When Pt(Ni) in ZrFeNi4 in F-43m (1 in 16) is calculated with DFT (PBEsol), the substitutional energy is -0.45 eV.
We ran PET-OMat-S (machine-learned potential) on TaNb6Mo2 in C2/m and found that its softest optical mode frequency at q = 0 (negative if unstable) is 60.21 cm^-1.
When AgCdInSe3 (010) in Cm (6.4 Å film) is calculated with HSE06 hybrid DFT, the CBM depth below vacuum is 4.05 eV.
We ran r2SCAN meta-GGA on Ni2Zn3Sn2 in P6_3/mmc and found that its unit-cell edge length a is 4.148 Å and its length of lattice vector c is 15.02 Å.
We ran SG4 on a neutral Sr-on-Mg antisite (site 2 of 3) in SrCa2Mg9 in R-3m (48-atom cell, from the pure elements) (remark: doubtful: it includes the strain energy of another functional's geometry) and found that its E_form is 0.64 eV.
When I(Te) (site 3 of 4) in Hg2Zn3SeTe4 in Cm (1 in 12) is calculated with r2SCAN+rVV10+SOC (remark: doubtful: it includes the strain energy of another functional's geometry), the substitutional energy is 0.81 eV.
When Ge(Cu) (site 1 of 2) in Cu3Al in Pmmn (1 in 24) is calculated with HSE06 hybrid DFT, the N(E) within ~0.4 eV of E_F is 0.236 states/eV per atom.
We ran r2SCAN meta-GGA on Sc2Co3Si in P63/mmc and found that its N(E) within ~0.4 eV of E_F is 0.880 states/eV per atom.
We ran DFT-LDA on Zr(Np) in fluorite-type NpH2 (1 in 8) (remark: not the ground state) and found that its N(E) within ~0.4 eV of E_F is 1.477 states/eV per atom, its electron spin polarization in an energy window around E_F is 78.52 %, its net spin magnetisation per cell is 26.33 μ_B and its maximum local spin moment is 2.819 μ_B.
When RbVN2 in I-42d is calculated with rMS-RPBEl, the atomic volume is 18.1 A^3/atom.
We ran MACE-MPA-0 (machine-learned potential) on Na5SbO5 in C2/m and found that its atomic volume is 13.6 A^3/atom.
We ran HSE06 hybrid DFT on the (0001) surface of PtCu3 in P63/mmc (10.6 Å film) and found that its WF is 5.03 eV.
When Ag3PdZn2Si4 in C2 is calculated with r2SCAN meta-GGA, the average distance d_avg from Pd to the 9 nearest atoms is 2.626 Å and the average distance d_avg from Ag to the 9 nearest atoms is 2.718 Å.
When V(Y)^{×} (3-fold site) in Y5Ir2Sb in Fmmm (32-atom cell) is calculated with r2SCAN meta-GGA, the N(E) within ~0.4 eV of E_F is 0.792 states/eV per atom.
When Al substituting for Fe in MnFe in P-6m2 (1 in 18) is calculated with AM05, the N(E) within ~0.4 eV of E_F is 1.219 states/eV per atom.
When Ca2MgPt2 (100) in Immm (8.6 Å film) is calculated with r2SCAN+rVV10+SOC, the WF is 3.29 eV.
When Pb substituting for Mg in MgTi4InC2 in P-6m2 (1 in 4) is calculated with r2SCAN meta-GGA, the N(E) within ~0.4 eV of E_F is 0.489 states/eV per atom.
We ran HISS on the (010) surface of YNbN2O in Pmc21 (6.2 Å film) and found that its IP is 6.31 eV.
We ran AM05 on Si(Ga) in Nb6PdGa in Pm-3 (1 in 4) and found that its N(E) within ~0.4 eV of E_F is 1.203 states/eV per atom.
When Cd2CuP2O8 (001) in P-1 (19.5 Å film) is calculated with HSE06 hybrid DFT, the IP is 7.80 eV.
We ran r2SCAN meta-GGA on Ti(Ta) (site 2 of 2) in ordered Ta0.8Nb0.2Ir in P4/mmm (1 in 16) and found that its N(E) within ~0.4 eV of E_F is 0.746 states/eV per atom.
When Ba2MgAs2 in Cmc21 is calculated with MACE-MPA-0 (machine-learned potential), the B_0 is 33 GPa.
When Sc(Pd)^{×} in ScPdNiGa in F-43m (32-atom cell, from the pure elements) is calculated with HSE06 hybrid DFT (remark: doubtful: it includes the strain energy of another functional's geometry), the E_form is 2.13 eV.
We ran optB86b-vdW on V(Se)^{×} in YInSe3 in R3c (30-atom cell, from the pure elements) (remark: doubtful: it includes the strain energy of another functional's geometry) and found that its E_form is 1.98 eV.
We ran WC on Nb2Sn3 (001) in Cmce (10.6 Å film) (remark: doubtful: it includes the strain energy of another functional's geometry) and found that its surface energy σ is 1.57 J m⁻².
When CuSe2 (10-10) in P6_3/mmc (9.8 Å film) is calculated with SCAN+rVV10, the WF is 5.28 eV.
We ran N12 on Hg(Ag) in Ag2IrF6 in P-31m (1 in 6) (remark: doubtful: it includes the strain energy of another functional's geometry) and found that its substitutional energy is 0.14 eV.
We ran GW (G₀W₀@PBE) on CoPTe in Pca2_1 and found that its calculated lowest direct bandgap is 1.056 eV.
When Sr3Hf3HO8 in I4/mcm (middle pair) is calculated with r2SCAN+rVV10 (remark: doubtful), the net spin magnetisation per cell is 0.001 μ_B.
We ran HSE06 hybrid DFT on RbInPo (001) in Cmcm (5.5 Å film) and found that its CBM depth below vacuum is 2.26 eV.
When FeRu3Ga4 in P4/mmm is calculated with r2SCAN meta-GGA (remark: doubtful), the electron spin polarization in an energy window around E_F is -21.34 %.
When AgBiW2O8 in C2/m is calculated with DFT (PBEsol), the calculated largest gap near E_F is 2.431 eV and the calculated HOMO-LUMO gap is 2.431 eV.